Ru5Zr2SiB2 in P4/mbm, tetragonal, (101) surface plane | r2SCAN | work function φ: 3.79 eV
Zn2HgMg2Se5 in I-4m2, tetragonal | r²SCAN+rVV10 | computed band-gap energy: 1.39 eV